Simulation summary

With r2SCAN meta-GGA, we obtain for carbon-site tin (site 6 of 8) in W3Si5C8 [Pm] (1 in 16) an a-axis length of 5.897 angstrom, a length of lattice vector b of 3.183 angstrom, a lattice parameter c of 10.25 angstrom, a mean distance between the dopant and its 4 nearest neighbours of 2.485 angstrom and a ΔV_atom/V_atom of 5.872 %.
Calculations on a thin (11-20)-oriented layer of Y2CF2 (about 7 Å thick (on the ordered crystal's own axes), with Bi for the outermost Y) with N12 yield a calculated band-gap energy of 0.84 eV.